compound & space group & case & method & remark & result & experimental value \\
\hline
Au2CuSn3 & P6_3/mcm, hexagonal & - & PET-MAD-S 1.6 (machine-learned potential) & - & volume per atom 21.6 A^3/atom & - \\
GaAlAsSb & R3m & - & PBE+D3(BJ) & - & volume per atom 26.2 A^3/atom & - \\
PbSi7 & R3m, rhombohedral & - & PET-OMAD-S (machine-learned potential) & - & volume per atom 22.0 A^3/atom & - \\
GaInAsSb & P3m1 & - & DFT-PBEsol & - & volume per atom 28.3 A^3/atom & - \\
CaNb2O6 & R3 & - & DFT-PBEsol & - & m_e* 2.35 mₑ & - \\
VCd2Ge & P4/mmm, tetragonal & - & DFT-r2SCAN & - & average DOS within approximately ±0.2 eV of the Fermi level 0.560 states/eV per atom; mean carrier speed at the Fermi energy 4.941 10⁵ m/s; DOS spin polarization near E_F 55.63 %; largest local magnetic moment (spin contribution) 2.458 μ_B & - \\
As4Se3S3 & - & isolated sheet, +4% uniaxial strain along a shortest lattice vector & DFT-PBEsol & - & harmonic mean of the directional hole effective masses 0.658 mₑ; E_strained − E_unstrained 1.783 meV per atom; uniaxial membrane stress (negative in compression) 0.299 N/m & - \\
ZrGe2SiO8 & P2/m, monoclinic & - & SevenNet-l3i5 (machine-learned potential) & - & formation energy -2.14 eV atom⁻¹ & - \\
NiCu7 & Fm-3m, cubic & -1% biaxial strain in the (001) plane & PET-OMat-S (machine-learned potential) & - & volume per atom 11.5 A^3/atom & - \\
Zn3HgTe4 & P6_3mc, hexagonal & - & Stillinger-Weber (force field) & - & C44 16.79 GPa & - \\
L12 VRh3 & - & - & DFT-PBE & - & average DOS within approximately ±0.2 eV of the Fermi level 0.597 states/eV per atom; mean carrier speed at the Fermi energy 4.822 10⁵ m/s & - \\
HfTiN & Cmmm, orthorhombic & +1.2% uniaxial strain along [010] & MACE-MPA-0 (machine-learned potential) & - & E_strained − E_unstrained 1.620 meV per atom; σ (uniaxial, tension positive) 3.063 GPa & - \\
SiGeO4 & I4_1md, tetragonal & - & DFT-PBEsol & - & volume per atom 8.6 A^3/atom & - \\
wurtzite AlN & - & -1.2% uniaxial strain along [0001] & DFT-PBEsol & - & cell parameter a 3.122 angstrom; cell parameter along the c axis 4.924 angstrom; density 3.276 g/cm³; mean nearest-neighbour (NN) spacing 1.889 angstrom; shortest Al–neighbor distance in the first coordination shell 1.889 angstrom; largest Al–ligand distance in the first coordination shell 1.896 angstrom & unstrained AlN (P63mc): a = 3.112, c = 4.982 Å (300 K), density = 3.3 g/cm³ (ceramic, AlN > 97%) \\
SnSiO4 & Cmmm & +1.6% uniaxial strain along [100], other dimensions held & CHGNet 0.3.0 (machine-learned potential) & - & E_strained − E_unstrained 3.600 meV per atom; σ (uniaxial, tension positive) 6.912 GPa & - \\
BP & R-3m, rhombohedral & - & r2SCAN+D3(BJ)+SOC & - & Voigt–Reuss–Hill shear modulus 172.7 GPa; Hill-averaged Young's modulus 387.7 GPa; C11 425.6 GPa; C12 61.96 GPa; C13 33.72 GPa & BP (F-43m): shear modulus = 136 GPa, Young's modulus = 324 GPa \\
Mo & Im-3m, cubic & - & DFT-PBEsol & - & incompressibility 277 GPa & bulk modulus = 272.5 GPa (bcc) \\
HfWCoSi2 & I-4m2, tetragonal & +3% biaxial strain in the (001) plane, other dimensions held & DFT-PBEsol & doubtful & E_strained − E_unstrained 30.76 meV per atom & - \\
hexagonal La2O3 & - & +6.75% shear strain between [1-100] and [11-20] & WC & - & lowest optical phonon frequency at Γ (imaginary shown as negative) 108.4 1/cm & - \\
K6IrCrF12 & R-3m, rhombohedral & - & DFT-PBE & - & formation energy -2.53 eV atom⁻¹ & - \\
ZnCdP2S6 & - & isolated sheet, +2% biaxial strain in its plane & DFT-HSE06 & - & theoretical direct gap E_g,dir 3.369 eV & - \\
SnSi7 & Pm, monoclinic & +1.5% biaxial strain in the (100) plane & revPBE & doubtful: it includes the strain energy of another functional's geometry & E_strained − E_unstrained 2.009 meV per atom & - \\
Al4P2AsSb & P-42m, tetragonal & -3.6% uniaxial strain along [110] & DFT-r2SCAN & without LO-TO splitting & highest phonon wavenumber at q = 0 (without LO–TO splitting) 416 1/cm & - \\
Hf4CN2 & I-4m2, tetragonal & -1.6% biaxial strain in the (100) plane & DFT-PBE & - & average DOS within approximately ±0.2 eV of the Fermi level 0.511 states/eV per atom & - \\